DFT results

formula, system, functional, remark, result
a 6-atom Al cluster on α-cristobalite SiO2(101) with 4.9 F per nm², unreacted with the surface, GGA-PBEsol, the same calculation in r2SCAN+rVV10 missed its lab check; rests on an intact structure that is metastable against reacting with the surface; the flat form isn't level, energy of the heaped or upright form less the flat-lying form -1.01 eV
amorphous InGaZnO₄ with a low mass density of 5.24 g cm⁻³, "In atom (bonded to 6 O at 2.14 to 2.30 Å), pristine structure from quench run 2", r2SCAN with semicore states, "such values missed their lab check, which had only other elements; a learned potential made the glass", quadrupole coupling C_Q of ¹¹⁵In 61 MHz